According to rev-vdW-DF2//r²SCAN+rVV10, the reaction Al(OCH3)3* → Al vacancy + Al(OCH3)3(g) at a top Al atom (originally bonded to 3 F and 3 O) on fluorinated α-Al2O3(0001) with 10.2 F/nm² (restructured surface, 1.37 nm² supercell) (remark: not checked against measurements; the starting site has a lower form; the surface has many rebuilt forms, and lower ones may exist) has a desorption energy of the etch product of 6.14 eV.